Simulation summary

β-phase Si3N4 (10-10) surface functionalized with NH2 at 4.5 groups/nm² and NH at 4.5 groups/nm², etch step (*N)3Si(NH2) + HCl(g) → (*N)2SiCl(NH2) + *NH (HCl breaking the Si-N back bond), cell area 1.32 nm² by transition-state theory on r²SCAN+rVV10 (remark: this method missed its lab check on barriers; a higher saddle may lie on the way; a proton is already shared or passed in the adsorbed state; the saddle covers only a later part of the step) -> log10 of the rate constant of crossing the barrier in s⁻¹ (from the adsorbed state, 25 °C) -25.4, log10 of the rate constant of crossing the barrier in s⁻¹ (from the adsorbed state, 250 °C) -9.1, log10 of the rate constant of crossing the barrier in s⁻¹ (from the adsorbed state, 600 °C) -0.4
α-cristobalite SiO2(101) with 4.9 single silanols per nm², reaction O-Mn(EtCp)* + H2O + H2O → O-Mn(OH)* + EtCpH + H2O (co-reactant's ligand exchange; following O-H* + Mn(EtCp)2 → O-Mn(EtCp)* + EtCpH; the grafted Mn is bonded to one O and one OH of the surface), 1.63 nm² cell by transition-state theory on RPBE//r²SCAN+rVV10 (remark: r2SCAN+rVV10 missed its lab check on barriers) -> log10 of the rate constant of crossing the barrier in s⁻¹ (from the adsorbed state, 100 °C) 0.6, log10 of the rate constant of crossing the barrier in s⁻¹ (from the adsorbed state, 200 °C) 3.0, log10 of the rate constant of crossing the barrier in s⁻¹ (from the adsorbed state, 300 °C) 4.6, log10 of the rate constant of crossing the barrier in s⁻¹ (from the adsorbed state, 400 °C) 5.7
pristine Al(111) surface, reaction AlHMe2 → AlMe2* + H* (dissociative adsorption), 1.10 nm² supercell by transition-state theory on rev-vdW-DF2//r²SCAN+rVV10 (remark: r2SCAN+rVV10 missed its lab check on barriers) -> log10 of the rate constant of crossing the barrier in s⁻¹ (from the adsorbed state, 100 °C) 6.0, log10 of the rate constant of crossing the barrier in s⁻¹ (from the adsorbed state, 200 °C) 7.7, log10 of the rate constant of crossing the barrier in s⁻¹ (from the adsorbed state, 300 °C) 8.8, log10 of the rate constant of crossing the barrier in s⁻¹ (from the adsorbed state, 400 °C) 9.6
otherwise H-covered Si(110), reaction Ga(CH3)2* + H* → GaCH3* + CH4(g) (elimination from an adsorbed fragment; the group's CH3 leaves with the other site's H, and its Ga atom bonds to that site) at two bonded surface atoms (Si-Ga(CH3)2 and Si-H), 1.25 nm² cell by transition-state theory on HSE06-D3(BJ)//r²SCAN+rVV10 with a ωB97M-V cluster correction (remark: not checked against measurements) -> log10 of the rate constant of crossing the barrier in s⁻¹ (400 °C) -4.4, log10 of the rate constant of crossing the barrier in s⁻¹ (600 °C) -0.4, log10 of the rate constant of crossing the barrier in s⁻¹ (800 °C) 2.1, log10 of the rate constant of crossing the barrier in s⁻¹ (1000 °C) 3.8
otherwise clean Si0.5Ge0.5(001)-(2×1) coherently strained to Si (−2.0% strain), reaction BCl* → B* + Cl* (decomposition of an adsorbed fragment; the group's Cl moves to a surface Ge atom that is bonded to its site) bridging neighbouring atoms of two dimers in one row (Si and Si), 2.36 nm² supercell by transition-state theory on rev-vdW-DF2//r²SCAN+rVV10 (remark: r2SCAN+rVV10 missed its lab check on barriers; a state with two lone dangling bonds may have a lower, spin-polarized form; one random arrangement of the alloy; the reference surface relaxed to a lower form) -> log10 of the rate constant of crossing the barrier in s⁻¹ (400 °C) 3.0, log10 of the rate constant of crossing the barrier in s⁻¹ (600 °C) 5.2, log10 of the rate constant of crossing the barrier in s⁻¹ (800 °C) 6.6, log10 of the rate constant of crossing the barrier in s⁻¹ (1000 °C) 7.6
otherwise clean AlAs(110) surface, reaction Cl* + H* → HCl(g) (recombinative desorption) at two bonded surface atoms (Al-Cl and As-H), cell area 1.36 nm² by transition-state theory on r²SCAN+rVV10 (remark: this method missed its lab check on barriers; the products lie above the transition state) -> log10 of the rate constant of crossing the barrier in s⁻¹ (400 °C) 2.5, log10 of the rate constant of crossing the barrier in s⁻¹ (550 °C) 4.4, log10 of the rate constant of crossing the barrier in s⁻¹ (700 °C) 5.8
clean AlN (10-10), reaction N2H4(g) → NH2* + NH2* (dissociative adsorption; NH2 goes to the Al atom and NH2 to the N atom) at two bonded surface atoms (bare Al and bare N), 1.23 nm² supercell by transition-state theory on HSE06-D3(BJ)//r²SCAN+rVV10 (remark: r2SCAN+rVV10 missed its lab check on barriers; a lower path may exist; a spin crossing wasn't calculated; one fragment hasn't reached its own site) -> log10 of the rate constant of crossing the barrier in s⁻¹ (from the adsorbed state, 1100 °C) 8.7, log10 of the rate constant of crossing the barrier in s⁻¹ (from the adsorbed state, 1350 °C) 9.7, log10 of the rate constant of crossing the barrier in s⁻¹ (from the adsorbed state, 1600 °C) 10.5
otherwise H-covered Ge(001)-2×1, reaction SnH2* → Sn* + H2(g) (elimination from an adsorbed fragment; the group's H leaves with one of its own H atoms) bridging neighbouring atoms of two dimers in one row (Ge and Ge), 2.56 nm² cell by transition-state theory on rev-vdW-DF2//r²SCAN+rVV10 (remark: not checked against measurements) -> log10 of the rate constant of crossing the barrier in s⁻¹ (300 °C) 1.8, log10 of the rate constant of crossing the barrier in s⁻¹ (400 °C) 3.5, log10 of the rate constant of crossing the barrier in s⁻¹ (500 °C) 4.8
pristine Co(0001) surface, reaction WCl4* → WCl3* + Cl* (further dissociation; following WCl5 → WCl4* + Cl*; the grafted W is bonded to four Co of the surface), 0.84 nm² supercell by transition-state theory on rev-vdW-DF2//r²SCAN+rVV10 (remark: not checked against measurements) -> log10 of the rate constant of crossing the barrier in s⁻¹ (100 °C) 10.0, log10 of the rate constant of crossing the barrier in s⁻¹ (200 °C) 10.6, log10 of the rate constant of crossing the barrier in s⁻¹ (300 °C) 11.0, log10 of the rate constant of crossing the barrier in s⁻¹ (400 °C) 11.3
monoclinic ZrO2(-111), hydroxylated with 2.3 nm⁻² terminal OH, 2.3 nm⁻² bridging OH and 2.3 nm⁻² H2O, reaction O-H* + ZnEt2 → O-ZnEt* + C2H6 (first ligand exchange), 1.33 nm² supercell by transition-state theory on HSE06-D3(BJ)//r²SCAN+rVV10 (remark: r2SCAN+rVV10 missed its lab check on barriers; other bonds change too) -> log10 of the rate constant of crossing the barrier in s⁻¹ (from the adsorbed state, 100 °C) 7.4, log10 of the rate constant of crossing the barrier in s⁻¹ (from the adsorbed state, 200 °C) 8.7, log10 of the rate constant of crossing the barrier in s⁻¹ (from the adsorbed state, 300 °C) 9.5, log10 of the rate constant of crossing the barrier in s⁻¹ (from the adsorbed state, 400 °C) 10.1
otherwise clean InN(10-10), reaction CH3* + H* → CH4(g) (recombinative desorption) at two top atoms that face each other across a trough (In-CH3 and N-H), 1.61 nm² cell by transition-state theory on r²SCAN+rVV10 (remark: this method missed its lab check on barriers) -> log10 of the rate constant of crossing the barrier in s⁻¹ (400 °C) 1.6, log10 of the rate constant of crossing the barrier in s⁻¹ (550 °C) 3.7, log10 of the rate constant of crossing the barrier in s⁻¹ (700 °C) 5.2